DFT results

compound; space group; case; measured; functional; work function [eV]
HfGe2; Cmcm; (010) surface, 7.4 Å film; -; DFT (PBE); 4.1
RuAl2; I4/mmm; (110) surface, 13.4 Å film; -; rSCAN; 4.5
hcp Pd; -; (0001) surface plane, film thickness 9.3 Å; Pd (phase not stated): work function 5.2 eV (approximate, in vacuum); DFT (PBEsol); 5.4
Nb2N3; P-3m1; (10-10) surface, 10.4 Å film; -; r2SCAN meta-GGA; 3.5
BaSi2; -; (11-20) film, about 10 Å thick, with Sc for the outermost Ba; -; DFT-LDA; 4.9
TiSi; Cmmm, no. 65; (010) surface plane, film thickness 4.2 Å; -; DFT (PBE); 3.6
PbCdPt; -; (110) surface slab, around 9 angstroms thick, outermost cadmium swapped out for lithium; -; DFT (PBEsol); 4.1
Co2CrSi Heusler alloy; -; (110) surface plane, film thickness 7.9 Å; -; DFT (PBEsol); 4.8